Relaxed structures from a DFT study of an adlayer of Cp on Mo/Si-terminated tetragonal MoSi2(110)

They can include metastable forms and reference structures, such as a clean host or a free molecule. Learned potentials proposed many of the starting structures, and made any amorphous part.

A slab (C10H10Mo36Si72), relaxed in rev-vdW-DF2 with the first 54 atoms held:
128
Lattice="13.6297 0 0 -6.8034 11.8102 0 0 0 25" pbc="T T F"
Si 3.422 0.648 6
Si 7.966 0.648 6
Si 12.509 0.648 6
Mo 1.138 1.968 6
Mo 5.681 1.968 6
Mo 10.224 1.968 6
Si -1.147 3.289 6
Si 3.396 3.289 6
Si 7.94 3.289 6
Si 1.154 4.585 6
Si 5.698 4.585 6
Si 10.241 4.585 6
Mo -1.13 5.905 6
Mo 3.413 5.905 6
Mo 7.956 5.905 6
Si -3.415 7.226 6
Si 1.129 7.226 6
Si 5.672 7.226 6
Si -1.113 8.521 6
Si 3.43 8.521 6
Si 7.973 8.521 6
Mo -3.398 9.842 6
Mo 1.145 9.842 6
Mo 5.689 9.842 6
Si -5.683 11.162 6
Si -1.139 11.162 6
Si 3.404 11.162 6
Mo 0 0 8.274
Mo 4.543 0 8.274
Mo 9.086 0 8.274
Si 2.259 1.321 8.274
Si 6.802 1.321 8.274
Si 11.345 1.321 8.274
Si 0.017 2.616 8.274
Si 4.56 2.616 8.274
Si 9.103 2.616 8.274
Mo -2.268 3.937 8.274
Mo 2.275 3.937 8.274
Mo 6.819 3.937 8.274
Si -0.009 5.257 8.274
Si 4.534 5.257 8.274
Si 9.077 5.257 8.274
Si -2.251 6.553 8.274
Si 2.292 6.553 8.274
Si 6.835 6.553 8.274
Mo -4.536 7.873 8.274
Mo 0.008 7.873 8.274
Mo 4.551 7.873 8.274
Si -2.277 9.194 8.274
Si 2.266 9.194 8.274
Si 6.809 9.194 8.274
Si -4.519 10.49 8.274
Si 0.024 10.49 8.274
Si 4.568 10.49 8.274
Si 12.536 0.651 10.509
Mo 1.145 1.968 10.49
Mo 5.678 1.963 10.502
Si 7.912 3.296 10.527
Si 5.68 4.588 10.548
Mo -1.143 5.892 10.523
Mo 7.939 5.909 10.532
Mo -3.394 9.837 10.512
Mo 1.159 9.833 10.537
Si 3.425 0.641 10.556
Si 7.952 0.643 10.565
Mo 10.223 1.99 10.564
Si -1.125 3.293 10.559
Si 3.395 3.277 10.551
Si 1.152 4.583 10.558
Si 10.238 4.587 10.602
Mo 3.424 5.934 10.553
Si -3.409 7.224 10.565
Si 1.124 7.221 10.551
Si 5.66 7.241 10.604
Si -1.115 8.515 10.561
Si 3.441 8.522 10.598
Si 7.982 8.521 10.555
Mo 5.674 9.829 10.554
Si -5.658 11.164 10.556
Si -1.134 11.152 10.57
Si 3.398 11.169 10.574
Mo 0.027 0.02 12.666
Mo 9.075 0.017 12.729
Si 11.472 1.337 12.726
Mo 2.284 3.934 12.684
Mo 6.773 3.944 12.69
Mo 0.017 7.846 12.694
Mo 9.098 7.86 12.7
Mo -2.271 11.794 12.697
Si 2.265 1.331 12.809
Si 6.719 1.317 12.805
Si 0.107 2.595 12.806
Si 4.554 2.564 12.839
Si 8.947 2.626 12.768
Mo 11.359 3.917 12.807
Si 4.496 5.126 12.813
Si -0.052 5.245 12.835
Si 2.164 6.45 12.825
Si -2.245 6.524 12.84
Si 6.882 6.544 12.812
Si -2.275 9.186 12.817
Si 2.221 9.25 12.825
Si 6.916 9.291 12.783
Si 4.601 10.631 12.814
Si 9.042 5.258 12.858
Si -4.471 10.457 12.858
Si 0.03 10.474 12.875
Mo 4.649 8.048 13.29
C 10.94 2.256 14.542
C 9.496 1.811 14.561
H 9.299 0.71 14.78
H 11.7 1.61 15.035
C 10.911 3.655 15.064
C 4.035 7.027 15.342
C 5.455 7.151 15.322
C 3.479 8.338 15.329
C 5.779 8.54 15.303
C 4.556 9.274 15.308
C 8.772 2.79 15.4
H 3.478 6.099 15.41
H 6.163 6.327 15.388
H 2.42 8.58 15.402
H 6.78 8.96 15.381
H 4.458 10.354 15.39
H -1.827 4.101 15.512
H 7.721 2.706 15.676
C 9.608 3.848 15.665
H 9.331 4.74 16.227

A slab (C10H10Mo36Si72), relaxed in rev-vdW-DF2 with the first 54 atoms held:
128
Lattice="13.6297 0 0 -6.8034 11.8102 0 0 0 25" pbc="T T F"
Si 3.422 0.648 6
Si 7.966 0.648 6
Si 12.509 0.648 6
Mo 1.138 1.968 6
Mo 5.681 1.968 6
Mo 10.224 1.968 6
Si -1.147 3.289 6
Si 3.396 3.289 6
Si 7.94 3.289 6
Si 1.154 4.585 6
Si 5.698 4.585 6
Si 10.241 4.585 6
Mo -1.13 5.905 6
Mo 3.413 5.905 6
Mo 7.956 5.905 6
Si -3.415 7.226 6
Si 1.129 7.226 6
Si 5.672 7.226 6
Si -1.113 8.521 6
Si 3.43 8.521 6
Si 7.973 8.521 6
Mo -3.398 9.842 6
Mo 1.145 9.842 6
Mo 5.689 9.842 6
Si -5.683 11.162 6
Si -1.139 11.162 6
Si 3.404 11.162 6
Mo 0 0 8.274
Mo 4.543 0 8.274
Mo 9.086 0 8.274
Si 2.259 1.321 8.274
Si 6.802 1.321 8.274
Si 11.345 1.321 8.274
Si 0.017 2.616 8.274
Si 4.56 2.616 8.274
Si 9.103 2.616 8.274
Mo -2.268 3.937 8.274
Mo 2.275 3.937 8.274
Mo 6.819 3.937 8.274
Si -0.009 5.257 8.274
Si 4.534 5.257 8.274
Si 9.077 5.257 8.274
Si -2.251 6.553 8.274
Si 2.292 6.553 8.274
Si 6.835 6.553 8.274
Mo -4.536 7.873 8.274
Mo 0.008 7.873 8.274
Mo 4.551 7.873 8.274
Si -2.277 9.194 8.274
Si 2.266 9.194 8.274
Si 6.809 9.194 8.274
Si -4.519 10.49 8.274
Si 0.024 10.49 8.274
Si 4.568 10.49 8.274
Mo 1.142 1.963 10.511
Mo 5.695 1.959 10.537
Si 10.268 4.588 10.509
Mo -1.123 5.905 10.49
Mo 3.41 5.899 10.502
Si 5.644 7.232 10.527
Si 3.412 8.524 10.548
Mo -3.411 9.828 10.523
Mo 5.672 9.845 10.531
Si 3.42 0.642 10.561
Si 7.976 0.649 10.598
Si 12.518 0.648 10.555
Mo 10.21 1.956 10.554
Si -1.122 3.29 10.556
Si 3.402 3.278 10.57
Si 7.934 3.295 10.575
Si 1.158 4.578 10.556
Si 5.684 4.579 10.566
Mo 7.955 5.926 10.564
Si -3.393 7.23 10.559
Si 1.127 7.214 10.551
Si -1.116 8.52 10.558
Si 7.97 8.523 10.602
Mo 1.156 9.87 10.553
Si -5.677 11.161 10.565
Si -1.144 11.158 10.551
Si 3.392 11.178 10.604
Mo 2.264 3.921 12.697
Mo -2.241 3.957 12.666
Mo 6.807 3.953 12.73
Si 9.204 5.273 12.726
Mo 0.016 7.871 12.684
Mo 4.505 7.881 12.69
Mo -2.251 11.783 12.694
Mo 6.831 11.797 12.7
Si 2.261 1.313 12.817
Si 6.757 1.376 12.826
Si 11.453 1.418 12.782
Si 9.137 2.757 12.815
Si -0.003 5.268 12.809
Si 4.451 5.255 12.805
Si -2.161 6.532 12.806
Si 2.286 6.501 12.839
Si 6.679 6.563 12.769
Mo 9.091 7.854 12.807
Si 2.228 9.064 12.812
Si -2.32 9.181 12.834
Si -0.105 10.386 12.826
Si -4.513 10.461 12.839
Si 4.615 10.481 12.812
Si 0.065 2.584 12.858
Si 4.565 2.6 12.875
Si 6.774 9.194 12.859
Mo 9.19 0.172 13.29
C 8.673 6.192 14.541
C 7.228 5.747 14.561
H 7.031 4.647 14.779
H 9.432 5.545 15.034
C 8.645 7.59 15.065
C 8.021 0.444 15.331
C 10.318 0.675 15.302
C 9.085 1.393 15.309
C 1.79 10.951 15.342
C 3.207 11.092 15.32
H 6.959 0.672 15.404
H 11.314 1.107 15.38
H 8.974 2.472 15.392
C 6.506 6.727 15.402
H 1.244 10.015 15.409
H 3.926 10.277 15.386
H -4.093 8.036 15.512
H 5.455 6.644 15.678
C 7.342 7.784 15.667
H 7.066 8.676 16.23

A slab (C15H15Mo36Si72), relaxed in rev-vdW-DF2 with the first 54 atoms held:
138
Lattice="13.6297 0 0 -6.8034 11.8102 0 0 0 25" pbc="T T F"
Si 3.422 0.648 6
Si 7.966 0.648 6
Si 12.509 0.648 6
Mo 1.138 1.968 6
Mo 5.681 1.968 6
Mo 10.224 1.968 6
Si -1.147 3.289 6
Si 3.396 3.289 6
Si 7.94 3.289 6
Si 1.154 4.585 6
Si 5.698 4.585 6
Si 10.241 4.585 6
Mo -1.13 5.905 6
Mo 3.413 5.905 6
Mo 7.956 5.905 6
Si -3.415 7.226 6
Si 1.129 7.226 6
Si 5.672 7.226 6
Si -1.113 8.521 6
Si 3.43 8.521 6
Si 7.973 8.521 6
Mo -3.398 9.842 6
Mo 1.145 9.842 6
Mo 5.689 9.842 6
Si -5.683 11.162 6
Si -1.139 11.162 6
Si 3.404 11.162 6
Mo 0 0 8.274
Mo 4.543 0 8.274
Mo 9.086 0 8.274
Si 2.259 1.321 8.274
Si 6.802 1.321 8.274
Si 11.345 1.321 8.274
Si 0.017 2.616 8.274
Si 4.56 2.616 8.274
Si 9.103 2.616 8.274
Mo -2.268 3.937 8.274
Mo 2.275 3.937 8.274
Mo 6.819 3.937 8.274
Si -0.009 5.257 8.274
Si 4.534 5.257 8.274
Si 9.077 5.257 8.274
Si -2.251 6.553 8.274
Si 2.292 6.553 8.274
Si 6.835 6.553 8.274
Mo -4.536 7.873 8.274
Mo 0.008 7.873 8.274
Mo 4.551 7.873 8.274
Si -2.277 9.194 8.274
Si 2.266 9.194 8.274
Si 6.809 9.194 8.274
Si -4.519 10.49 8.274
Si 0.024 10.49 8.274
Si 4.568 10.49 8.274
Si 12.49 0.646 10.548
Mo 1.118 1.976 10.538
Mo 5.664 1.961 10.532
Si 5.723 4.571 10.517
Mo -1.149 5.895 10.537
Mo 7.984 5.902 10.523
Si 1.128 7.235 10.517
Si -1.097 8.535 10.502
Mo 1.154 9.835 10.493
Mo 5.685 9.821 10.512
Si -5.707 11.172 10.522
Si 7.963 0.643 10.565
Si 3.418 0.657 10.601
Mo 10.235 1.99 10.559
Si -1.162 3.296 10.6
Si 3.397 3.286 10.595
Si 7.947 3.279 10.552
Si 1.151 4.577 10.555
Si 10.252 4.58 10.595
Mo 3.419 5.912 10.557
Si -3.414 7.237 10.561
Si 5.704 7.212 10.568
Si 3.438 8.511 10.584
Si 7.969 8.525 10.56
Mo -3.398 9.872 10.553
Si 3.404 11.145 10.553
Si -1.118 11.176 10.561
Mo 6.853 3.927 12.677
Mo 2.245 3.954 12.739
Si 4.651 5.198 12.722
Si -0.001 5.318 12.741
Mo -4.523 7.905 12.713
Mo 0.005 7.888 12.653
Si -2.166 9.226 12.714
Mo 2.292 11.783 12.688
Mo 6.783 11.806 12.682
Si 11.309 1.155 12.822
Si 6.766 1.312 12.842
Si 8.986 2.498 12.842
Si 0.055 2.595 12.823
Si 9.059 5.315 12.805
Si 2.191 6.582 12.777
Si -2.234 6.695 12.813
Mo 4.553 7.825 12.788
Si 2.256 9.19 12.822
Si 6.752 9.185 12.795
Si 4.561 10.415 12.844
Si -4.666 10.511 12.769
Si 0.098 10.474 12.798
Mo -2.27 11.802 12.806
Si 2.228 1.339 12.864
Si 4.579 2.615 12.905
Si 6.914 6.547 12.856
Mo -2.236 4.094 13.288
C 4.157 6.179 14.538
C 2.7 5.772 14.576
C -4.122 9.697 14.564
C -2.684 10.158 14.552
H 2.486 4.68 14.808
H -4.313 8.595 14.78
H 4.908 5.5 15.002
H -1.913 9.508 15.024
C 4.187 7.569 15.069
C -2.723 11.548 15.079
C -1.516 3.133 15.328
C 10.69 3.12 15.342
C -1.088 4.492 15.308
C 10.235 4.469 15.33
C -2.25 5.319 15.311
H 10.066 2.234 15.406
H -0.871 2.259 15.39
H -0.055 4.822 15.375
H 9.197 4.79 15.396
H -2.263 6.404 15.386
C 2.02 6.785 15.42
C -4.862 10.678 15.387
H 4.967 0.199 15.521
H 5.097 7.977 15.514
H -5.916 10.592 15.649
H 0.964 6.771 15.686
C 2.893 7.812 15.673
C -4.033 11.741 15.661
H 2.481 0.825 16.214
H 2.643 8.723 16.217

A slab (C15H15Mo36Si72), relaxed in rev-vdW-DF2 with the first 54 atoms held:
138
Lattice="13.6297 0 0 -6.8034 11.8102 0 0 0 25" pbc="T T F"
Si 3.422 0.648 6
Si 7.966 0.648 6
Si 12.509 0.648 6
Mo 1.138 1.968 6
Mo 5.681 1.968 6
Mo 10.224 1.968 6
Si -1.147 3.289 6
Si 3.396 3.289 6
Si 7.94 3.289 6
Si 1.154 4.585 6
Si 5.698 4.585 6
Si 10.241 4.585 6
Mo -1.13 5.905 6
Mo 3.413 5.905 6
Mo 7.956 5.905 6
Si -3.415 7.226 6
Si 1.129 7.226 6
Si 5.672 7.226 6
Si -1.113 8.521 6
Si 3.43 8.521 6
Si 7.973 8.521 6
Mo -3.398 9.842 6
Mo 1.145 9.842 6
Mo 5.689 9.842 6
Si -5.683 11.162 6
Si -1.139 11.162 6
Si 3.404 11.162 6
Mo 0 0 8.274
Mo 4.543 0 8.274
Mo 9.086 0 8.274
Si 2.259 1.321 8.274
Si 6.802 1.321 8.274
Si 11.345 1.321 8.274
Si 0.017 2.616 8.274
Si 4.56 2.616 8.274
Si 9.103 2.616 8.274
Mo -2.268 3.937 8.274
Mo 2.275 3.937 8.274
Mo 6.819 3.937 8.274
Si -0.009 5.257 8.274
Si 4.534 5.257 8.274
Si 9.077 5.257 8.274
Si -2.251 6.553 8.274
Si 2.292 6.553 8.274
Si 6.835 6.553 8.274
Mo -4.536 7.873 8.274
Mo 0.008 7.873 8.274
Mo 4.551 7.873 8.274
Si -2.277 9.194 8.274
Si 2.266 9.194 8.274
Si 6.809 9.194 8.274
Si -4.519 10.49 8.274
Si 0.024 10.49 8.274
Si 4.568 10.49 8.274
Si 7.969 0.641 10.544
Si 12.504 0.632 10.547
Mo 5.658 1.957 10.547
Si 7.962 3.281 10.546
Si 5.726 4.587 10.506
Mo -1.142 5.881 10.519
Mo 7.98 5.895 10.502
Si -3.416 7.228 10.527
Si 1.114 7.24 10.52
Si -1.134 8.539 10.539
Mo 1.127 9.844 10.518
Mo 5.682 9.821 10.514
Mo -3.391 9.875 10.542
Si -5.688 11.155 10.545
Si 3.429 0.648 10.602
Mo 1.138 1.968 10.551
Mo 10.246 1.986 10.556
Si -1.155 3.287 10.598
Si 3.394 3.295 10.577
Si 1.15 4.583 10.551
Si 10.255 4.576 10.582
Mo 3.411 5.918 10.555
Si 5.7 7.223 10.563
Si 3.426 8.518 10.595
Si 7.968 8.526 10.55
Si 3.407 11.147 10.557
Si -1.152 11.179 10.592
Mo 6.859 3.937 12.654
Mo 2.249 3.953 12.721
Si 0.001 5.323 12.732
Si 4.658 5.252 12.713
Mo -4.515 7.878 12.657
Mo -0.042 7.887 12.658
Mo 2.281 11.796 12.679
Mo 6.819 11.785 12.682
Si 11.334 1.097 12.829
Si 2.232 1.352 12.828
Si 6.875 1.386 12.769
Si 9.064 2.542 12.844
Si 0.043 2.589 12.831
Si 4.602 2.756 12.822
Si 9.058 5.306 12.787
Si -2.25 6.646 12.759
Si 2.173 6.611 12.795
Si 6.921 6.551 12.836
Mo 4.554 7.838 12.783
Si -2.314 9.145 12.833
Si -4.687 10.376 12.831
Si 0.077 10.477 12.802
Si 2.226 9.19 12.862
Si 6.768 9.161 12.854
Si 4.576 10.409 12.859
Mo 4.661 0.165 13.309
Mo -2.234 4.098 13.291
C 4.162 6.188 14.532
C 2.7 5.807 14.584
H 2.464 4.715 14.8
H 4.911 5.497 14.985
C 4.226 7.574 15.073
C 5.785 0.715 15.309
C 4.522 1.38 15.326
C -1.499 3.172 15.342
C -1.082 4.535 15.3
C 10.242 4.494 15.325
C -2.251 5.354 15.29
H -2.274 6.441 15.346
C -1.265 11.121 15.333
C 3.499 0.385 15.357
H 2.428 0.565 15.427
H 6.761 1.192 15.369
H -0.849 2.303 15.413
H 10.092 2.257 15.436
H 4.362 2.453 15.403
C 10.708 3.147 15.36
H 9.201 4.807 15.385
H -0.052 4.875 15.36
H -3.184 9.962 15.434
H -0.51 10.338 15.387
C -2.676 10.919 15.367
C 2.05 6.819 15.45
H 5.146 7.957 15.519
H 0.996 6.822 15.727
C 2.941 7.832 15.694
H 2.715 8.743 16.249

A slab (C15H15Mo36Si72), relaxed in rev-vdW-DF2 with the first 54 atoms held:
138
Lattice="13.6297 0 0 -6.8034 11.8102 0 0 0 25" pbc="T T F"
Si 3.422 0.648 6
Si 7.966 0.648 6
Si 12.509 0.648 6
Mo 1.138 1.968 6
Mo 5.681 1.968 6
Mo 10.224 1.968 6
Si -1.147 3.289 6
Si 3.396 3.289 6
Si 7.94 3.289 6
Si 1.154 4.585 6
Si 5.698 4.585 6
Si 10.241 4.585 6
Mo -1.13 5.905 6
Mo 3.413 5.905 6
Mo 7.956 5.905 6
Si -3.415 7.226 6
Si 1.129 7.226 6
Si 5.672 7.226 6
Si -1.113 8.521 6
Si 3.43 8.521 6
Si 7.973 8.521 6
Mo -3.398 9.842 6
Mo 1.145 9.842 6
Mo 5.689 9.842 6
Si -5.683 11.162 6
Si -1.139 11.162 6
Si 3.404 11.162 6
Mo 0 0 8.274
Mo 4.543 0 8.274
Mo 9.086 0 8.274
Si 2.259 1.321 8.274
Si 6.802 1.321 8.274
Si 11.345 1.321 8.274
Si 0.017 2.616 8.274
Si 4.56 2.616 8.274
Si 9.103 2.616 8.274
Mo -2.268 3.937 8.274
Mo 2.275 3.937 8.274
Mo 6.819 3.937 8.274
Si -0.009 5.257 8.274
Si 4.534 5.257 8.274
Si 9.077 5.257 8.274
Si -2.251 6.553 8.274
Si 2.292 6.553 8.274
Si 6.835 6.553 8.274
Mo -4.536 7.873 8.274
Mo 0.008 7.873 8.274
Mo 4.551 7.873 8.274
Si -2.277 9.194 8.274
Si 2.266 9.194 8.274
Si 6.809 9.194 8.274
Si -4.519 10.49 8.274
Si 0.024 10.49 8.274
Si 4.568 10.49 8.274
Si 12.532 0.646 10.536
Mo 1.144 1.973 10.502
Mo 5.668 1.969 10.519
Si 7.914 3.302 10.535
Mo -1.128 5.881 10.518
Mo 3.422 5.929 10.524
Mo 7.958 5.907 10.53
Si -1.097 8.5 10.52
Mo -3.382 9.846 10.546
Mo 1.133 9.843 10.51
Si -5.683 11.18 10.521
Si 3.367 11.17 10.543
Si 7.938 0.649 10.569
Si 3.416 0.675 10.551
Mo 10.23 1.973 10.574
Si -1.121 3.287 10.557
Si 3.405 3.302 10.558
Si 1.16 4.59 10.556
Si 5.684 4.602 10.567
Si 10.243 4.572 10.6
Si -3.4 7.2 10.568
Si 1.141 7.213 10.559
Si 5.672 7.235 10.61
Si 3.409 8.526 10.563
Si 7.999 8.505 10.56
Mo 5.689 9.835 10.591
Si -1.145 11.163 10.585
Mo 0.043 0.016 12.711
Mo 9.03 0.001 12.73
Mo 2.293 3.965 12.686
Mo 6.789 3.954 12.705
Mo 0.007 7.838 12.683
Mo -4.472 7.854 12.733
Si -4.534 10.57 12.695
Si 6.703 1.339 12.82
Si 11.458 1.285 12.758
Si 2.255 1.39 12.812
Si 0.096 2.623 12.81
Si 4.555 2.633 12.832
Si 8.955 2.627 12.773
Mo 11.369 3.882 12.799
Si 0.004 5.258 12.837
Si 9.064 5.262 12.847
Si -2.203 6.451 12.819
Si 2.312 6.532 12.85
Mo 4.543 7.916 12.816
Si -2.177 9.089 12.758
Si 2.181 9.205 12.799
Si 6.963 9.181 12.846
Si 0.012 10.466 12.834
Si 4.447 10.542 12.765
Mo -2.284 11.801 12.778
Si 4.515 5.322 12.859
Si 6.886 6.556 12.858
C 4.925 9.591 14.543
C 9.477 1.818 14.578
C 10.926 2.255 14.562
C -3.084 9.153 14.58
C 6.385 9.986 14.63
C -3.443 10.626 14.559
H 9.271 0.726 14.809
H -3.9 8.41 14.822
H 6.598 11.081 14.837
H 4.175 10.244 15.046
H -4.396 10.959 15.02
H 11.679 1.611 15.067
C 10.907 3.659 15.069
C 4.883 8.182 15.062
C -2.24 11.325 15.071
C 8.753 2.825 15.385
C -1.837 9.049 15.373
H 4.489 0.504 15.526
H -1.833 4.1 15.524
H 3.958 7.793 15.495
C 9.597 3.879 15.644
H -1.349 8.109 15.63
C 7.01 9.008 15.554
C -1.363 10.314 15.624
H 7.698 2.76 15.65
C 6.142 7.973 15.761
H 8.033 9.069 15.921
H 9.318 4.785 16.183
H -0.435 10.539 16.151
H 6.358 7.081 16.349

A slab (C15H15Mo36Si72), relaxed in rev-vdW-DF2 with the first 54 atoms held:
138
Lattice="13.6297 0 0 -6.8034 11.8102 0 0 0 25" pbc="T T F"
Si 3.422 0.648 6
Si 7.966 0.648 6
Si 12.509 0.648 6
Mo 1.138 1.968 6
Mo 5.681 1.968 6
Mo 10.224 1.968 6
Si -1.147 3.289 6
Si 3.396 3.289 6
Si 7.94 3.289 6
Si 1.154 4.585 6
Si 5.698 4.585 6
Si 10.241 4.585 6
Mo -1.13 5.905 6
Mo 3.413 5.905 6
Mo 7.956 5.905 6
Si -3.415 7.226 6
Si 1.129 7.226 6
Si 5.672 7.226 6
Si -1.113 8.521 6
Si 3.43 8.521 6
Si 7.973 8.521 6
Mo -3.398 9.842 6
Mo 1.145 9.842 6
Mo 5.689 9.842 6
Si -5.683 11.162 6
Si -1.139 11.162 6
Si 3.404 11.162 6
Mo 0 0 8.274
Mo 4.543 0 8.274
Mo 9.086 0 8.274
Si 2.259 1.321 8.274
Si 6.802 1.321 8.274
Si 11.345 1.321 8.274
Si 0.017 2.616 8.274
Si 4.56 2.616 8.274
Si 9.103 2.616 8.274
Mo -2.268 3.937 8.274
Mo 2.275 3.937 8.274
Mo 6.819 3.937 8.274
Si -0.009 5.257 8.274
Si 4.534 5.257 8.274
Si 9.077 5.257 8.274
Si -2.251 6.553 8.274
Si 2.292 6.553 8.274
Si 6.835 6.553 8.274
Mo -4.536 7.873 8.274
Mo 0.008 7.873 8.274
Mo 4.551 7.873 8.274
Si -2.277 9.194 8.274
Si 2.266 9.194 8.274
Si 6.809 9.194 8.274
Si -4.519 10.49 8.274
Si 0.024 10.49 8.274
Si 4.568 10.49 8.274
Si 3.452 0.637 10.519
Mo 1.134 1.942 10.535
Mo 5.692 1.964 10.5
Mo 10.22 1.982 10.515
Si -1.172 3.276 10.504
Si 1.172 4.558 10.531
Mo 7.946 5.921 10.526
Si -3.429 7.246 10.528
Si 7.965 8.533 10.537
Mo -3.397 9.847 10.505
Mo 1.156 9.821 10.534
Mo 5.677 9.833 10.546
Si 3.394 11.162 10.541
Si 12.476 0.646 10.555
Si 7.96 0.652 10.553
Si 3.411 3.274 10.564
Si 7.939 3.289 10.558
Si 5.7 4.585 10.556
Si 10.223 4.589 10.601
Mo -1.149 5.886 10.565
Mo 3.421 5.925 10.585
Si 1.128 7.217 10.581
Si 5.657 7.235 10.599
Si -1.11 8.522 10.569
Si 3.439 8.514 10.611
Si -5.673 11.17 10.578
Si -1.111 11.151 10.565
Mo 4.574 0.003 12.677
Si -0.088 2.57 12.684
Mo 2.278 3.88 12.716
Mo 6.828 3.958 12.694
Mo 0.002 7.836 12.739
Mo -4.55 7.918 12.678
Mo 2.276 11.808 12.672
Mo 0.002 0.018 12.762
Si 2.385 1.271 12.76
Si 6.821 1.319 12.844
Si 11.243 1.348 12.844
Si 4.66 2.564 12.812
Si 9.076 2.61 12.828
Mo 11.351 3.934 12.786
Si 0.021 5.123 12.753
Si 4.515 5.07 12.835
Si -2.352 6.645 12.777
Si 6.882 6.555 12.799
Si -2.288 9.247 12.795
Si 2.206 9.233 12.828
Si 6.9 9.298 12.762
Si -4.457 10.508 12.838
Si 4.578 10.629 12.774
Si 9.049 5.31 12.867
Si 2.169 6.417 12.876
Si 0.038 10.457 12.898
Mo 4.648 8.037 13.26
C 0.421 1.61 14.552
C 1.867 2.057 14.571
C -1.083 5.105 14.572
C -1.417 6.581 14.581
H 2.072 3.147 14.806
H -0.573 7.304 14.814
H -0.342 2.262 15.02
C 0.434 0.222 15.071
C -2.312 4.428 15.073
H -0.146 4.785 15.074
C 4.115 7.01 15.332
C 5.525 7.205 15.3
C 3.492 8.292 15.306
C 5.779 8.608 15.258
H 6.758 9.079 15.323
C 4.519 9.281 15.263
H 4.358 10.355 15.338
C 2.592 1.052 15.381
H 3.605 6.056 15.413
H 6.274 6.418 15.372
C -2.649 6.716 15.392
H 2.423 8.48 15.384
H 11.365 3.442 15.541
C 1.749 0.001 15.643
H 3.649 1.113 15.637
C 10.478 5.464 15.645
H -3.114 7.667 15.649
H 6.373 11.613 15.551
H 9.548 5.258 16.177
H -4.772 10.911 16.19

A slab (C20H20Mo36Si72), relaxed in rev-vdW-DF2 with the first 54 atoms held:
148
Lattice="13.6297 0 0 -6.8034 11.8102 0 0 0 25" pbc="T T F"
Si 3.422 0.648 6
Si 7.966 0.648 6
Si 12.509 0.648 6
Mo 1.138 1.968 6
Mo 5.681 1.968 6
Mo 10.224 1.968 6
Si -1.147 3.289 6
Si 3.396 3.289 6
Si 7.94 3.289 6
Si 1.154 4.585 6
Si 5.698 4.585 6
Si 10.241 4.585 6
Mo -1.13 5.905 6
Mo 3.413 5.905 6
Mo 7.956 5.905 6
Si -3.415 7.226 6
Si 1.129 7.226 6
Si 5.672 7.226 6
Si -1.113 8.521 6
Si 3.43 8.521 6
Si 7.973 8.521 6
Mo -3.398 9.842 6
Mo 1.145 9.842 6
Mo 5.689 9.842 6
Si -5.683 11.162 6
Si -1.139 11.162 6
Si 3.404 11.162 6
Mo 0 0 8.274
Mo 4.543 0 8.274
Mo 9.086 0 8.274
Si 2.259 1.321 8.274
Si 6.802 1.321 8.274
Si 11.345 1.321 8.274
Si 0.017 2.616 8.274
Si 4.56 2.616 8.274
Si 9.103 2.616 8.274
Mo -2.268 3.937 8.274
Mo 2.275 3.937 8.274
Mo 6.819 3.937 8.274
Si -0.009 5.257 8.274
Si 4.534 5.257 8.274
Si 9.077 5.257 8.274
Si -2.251 6.553 8.274
Si 2.292 6.553 8.274
Si 6.835 6.553 8.274
Mo -4.536 7.873 8.274
Mo 0.008 7.873 8.274
Mo 4.551 7.873 8.274
Si -2.277 9.194 8.274
Si 2.266 9.194 8.274
Si 6.809 9.194 8.274
Si -4.519 10.49 8.274
Si 0.024 10.49 8.274
Si 4.568 10.49 8.274
Si 12.532 0.648 10.53
Mo 1.155 1.986 10.512
Mo 5.67 1.967 10.515
Si -1.123 3.292 10.546
Si 7.913 3.301 10.531
Mo -1.129 5.884 10.517
Mo 3.418 5.92 10.53
Mo 7.956 5.907 10.526
Si -1.096 8.496 10.525
Mo -3.381 9.848 10.546
Mo 1.13 9.838 10.515
Si -5.682 11.182 10.517
Si 3.366 11.169 10.537
Si 7.937 0.646 10.566
Si 3.416 0.675 10.554
Mo 10.227 1.971 10.567
Si 3.41 3.304 10.569
Si 1.162 4.598 10.59
Si 5.687 4.602 10.558
Si 10.24 4.572 10.592
Si -3.4 7.201 10.567
Si 1.137 7.208 10.57
Si 5.675 7.24 10.602
Si 3.407 8.524 10.561
Si 8 8.507 10.557
Mo 5.691 9.84 10.583
Si -1.144 11.16 10.588
Mo 0.044 0.021 12.705
Mo 9.027 0.001 12.727
Mo 6.786 3.953 12.7
Mo 0.008 7.829 12.701
Mo -4.472 7.854 12.73
Si -4.534 10.57 12.693
Si 4.452 10.558 12.749
Si 6.701 1.336 12.818
Si 11.455 1.289 12.751
Si 2.245 1.385 12.82
Si 0.073 2.616 12.769
Si 4.561 2.622 12.816
Si 8.949 2.622 12.763
Mo 11.354 3.88 12.783
Mo 2.291 3.971 12.767
Si 9.061 5.26 12.839
Si 4.545 5.352 12.811
Si -2.208 6.445 12.813
Mo 4.552 7.931 12.801
Si -2.173 9.089 12.761
Si 2.191 9.202 12.799
Si 6.965 9.183 12.838
Si 0.015 10.461 12.841
Mo -2.284 11.801 12.78
Si -0.019 5.238 12.902
Si 2.333 6.567 12.91
Si 6.89 6.561 12.855
C 4.932 9.642 14.523
C 9.468 1.805 14.572
C 10.907 2.272 14.566
C -3.086 9.153 14.578
C 6.394 10.028 14.607
C -3.451 10.624 14.555
H 9.279 0.71 14.805
H -3.901 8.407 14.817
H 6.613 11.124 14.81
H 4.188 10.304 15.024
H -4.404 10.955 15.017
H 11.669 1.644 15.076
C 10.85 3.678 15.057
C 4.874 8.242 15.054
C -2.251 11.329 15.071
C 2.141 4.259 15.231
C 8.714 2.803 15.361
H 2.732 3.359 15.414
C -1.843 9.054 15.378
H 4.47 0.505 15.532
H 0.062 3.458 15.455
H -1.911 4.151 15.517
C 0.721 4.325 15.455
C 2.632 5.591 15.489
H 3.684 5.857 15.514
H 3.943 7.889 15.504
C 7.009 9.051 15.541
H 7.659 2.714 15.621
C 9.533 3.877 15.618
H -1.352 8.118 15.64
C -1.375 10.32 15.631
C 0.367 5.641 15.773
C 1.552 6.428 15.799
C 6.128 8.03 15.761
H 8.031 9.106 15.911
H -0.642 5.996 15.982
H 1.608 7.494 16.022
H 9.231 4.781 16.149
H -0.452 10.549 16.165
H 6.334 7.146 16.366
